Simulation summary

Within r²SCAN+U shifted to the HSE06 gap, FeTi3Sb2(PO4)6 in R3 is found to have an ordinary index n_o at 589 nm (E ⊥ c) of 1.76 and an index of refraction for c-polarized light (589 nm) of 1.60.

CaMgSi in Pnma was studied in r²SCAN shifted to the HSE06 gap, where its refractive index n along [100] at λ = 589 nm equals 5.50, its refractive index at 589 nm for light polarized along b equals 4.49 and its index of refraction for c-polarized light (589 nm) equals 5.38.